Computed values

Cu2Au5Zn2 (C2/m) / r2SCAN / N_3d(EF) of Cu in states/(eV·Cu atom): 0.10 / N_5d(EF) of Au in states/(eV·Au atom): 0.071 / N_3d(EF) of Zn in states/(eV·Zn atom): 0.007
TaNbAuZn (Cmm2) / r2SCAN / E_form: -0.11 eV/atom